Formula  Symmetry  Functional  Mean imaginary part of the interband dielectric function from 800 to 2500 nm
BaIrCu2  R3m  r²SCAN  19